Simulation summary

At the LDA level, vacancy-compensated Cr-doped ZrO<sub>2</sub> in the antipolar Pbca structure, 6.25% Cr on cation sites, 1.56% V_O on O sites (stress-free, one quasi-random Zr30Cr2O63 cell) (remark: not checked against measurements) shows a relative energy (polar Pca2_1 phase = 0) of -4.6 meV per formula unit. According to optB88-vdW//rev-vdW-DF2, the reaction SiH3N(CH3)2* → N(CH3)2* + SiH3* on Si-terminated tetragonal WSi2(112) (remark: not checked against measurements) has a Δ<sub>r</sub>E for separately adsorbed species of -0.61 eV. According to r²SCAN-D4//ωB97X-D3(BJ), dissociative electron ionisation of an isolated BBr<sub>2</sub>(SH) molecule into BBr(SH)⁺, atomic bromine and 2 outgoing electrons (remark: not checked against measurements) has a minimum energy thermochemically required for the reaction at 0 K of 11.36 eV. According to HSE06 on r²SCAN geometries, an O atom (bonded to 1 In, 1 Ga and 1 Zn; 2.77 Å from the defect) at an O vacancy holding one H (charge +1; as H on metal; the missing O was bonded to 4 In; nearest metals In at 2.1 Å, In at 2.3 Å, In at 2.3 Å, In at 2.5 Å and Ga at 3.5 Å) in amorphous phase of In-Ga-Zn-O with 3:1:2 cation stoichiometry (remark: such values missed their lab check; a learned potential made the glass) has a ¹⁷O NMR quadrupolar coupling parameter C_Q of 5.61 MHz. According to r²SCAN, an O atom (bonded to 2 In and 2 Ga; 2.50 Å from the defect) at interstitial H (charge +1; as a hydroxyl; nearest metals Zn at 2.2 Å, Ga at 2.4 Å, In at 2.7 Å, Ga at 2.8 Å and In at 2.9 Å) in amorphous-phase InGaZnO<sub>4</sub> (remark: not checked against measurements; a learned potential made the glass; without the cell's charged background, about 0.2 eV higher per unit of positive charge; with the core hole its sign may differ) has an initial-state oxygen 1s core-electron binding energy minus its mean value in the film without defects of -0.02 eV and an O 1s binding energy shift without final-state effects, relative to the same atom in the absence of the defect of 0.07 eV. At the r²SCAN+rVV10 level, layered hexagonal (held flat) AlN with Gd on 16.7% of the cation sites (clamped to the wurtzite phase's (0001) plane at 0% biaxial strain, one quasi-random Al40Gd8N48 cell) shows an effective coordination number around Al of 3.4, a mean bond length at Al sites of 1.836 Å, an effective coordination number around Gd of 4.3, a mean bond length at Gd sites of 2.202 Å, an effective coordination number around N of 3.0 and a mean bond length at N sites of 1.847 Å. According to PBEsol + Boltzmann transport with a constant relaxation time, LaPdO3 (Pnma, No. 62) (r2SCAN-relaxed structure, c < a < b) (remark: the same calculation in r2SCAN missed its lab check on Hall coefficients for a constant mean free path; the mean Hall coefficient's sign depends on the scattering that is assumed; so anisotropic that a polycrystal's value can lie far from the mean) has an ordinary R<sub>H</sub> at 295 K (H ∥ a, low-field limit, negative if electron-like) of 0.007 ×10⁻¹⁰ m³/C, an initial slope dρ_H/dB of the ordinary Hall resistivity for B ∥ b at 295 K (negative if electron-like) of 2.50 ×10⁻¹⁰ m³/C, an ordinary weak-field Hall coefficient at 295 K with the field along the c axis (negative for electron-like carriers) of 0.799 ×10⁻¹⁰ m³/C and a direction-averaged ordinary low-field Hall coefficient R<sub>H</sub> at 295 K (negative for electrons) of 1.10 ×10⁻¹⁰ m³/C. According to HSE06, the point defect Ti<sub>i</sub> in cubic diamond (carbon) (remark: a lower state may be missing; not converged with the cell's size; less sure for a partly filled d or f shell; a charge may not be stable; the host's gap may be too narrow; this method missed its lab check) has a (0/-1) level relative to the valence band maximum of 3.99 eV, a (0/-1) level's depth below the conduction band minimum of 1.31 eV, a (-1/-2) level relative to the valence band maximum of 4.21 eV and a (-1/-2) level's depth below the conduction band minimum of 1.09 eV. At the GGA-PBEsol level, F on O's site in a stack of amorphous HfO2 between TiN(111) electrodes with 5.2 more O per nm² (1.9 Å from the electrode's outer plane at interface 1, at a site bonded to 1 Hf + 3 Ti, 8.6×10¹³ per cm²) (remark: one site in one model; the defect moves or rebonds away from this site) shows a Bader electron transfer from the defect to the electrode of 0.20 and a Bader partial charge of F of -0.81 e. At the rev-vdW-DF2 level, Al(CH<sub>3</sub>)Br(ads) → Al(CH<sub>3</sub>)(ads) + Br(ads) on Al-terminated Al<sub>3</sub>Ta(110) (remark: this method puts whole depositions too far uphill) shows a Δ<sub>r</sub>E for separately adsorbed species of 0.41 eV. At the optB88-vdW//r²SCAN+rVV10 level, the reaction NiCp2 → C10H9Ni* + H* (by C-H scission; NiCp2 = bis(cyclopentadienyl)nickel) on pristine Ru(0001) (1.01 nm² cell) (remark: not checked against measurements) shows a reaction energy from the separated reactants to the adsorbed products, with the surface annealed of -3.88 eV. According to ωB97M-V/C-PCM//B3LYP-D4, the reaction in which H<sub>2</sub>O<sub>2</sub> in water oxidizes the germanium–silicon bond of the SiGe model cluster Ge(SiH<sub>3</sub>)F<sub>2</sub>-SiH<sub>3</sub> (3 further explicit waters, etchant at 1 mol/L, multistep oxidation) (remark: this method missed its lab check; the change with temperature is unreliable; ωB97M-V's barriers for Ge and SiGe are far above those from measured etch rates) has a log10 of the pseudo-first-order Eyring rate constant per bond in s⁻¹ at 80 °C and 1 mol/L etchant of -0.4.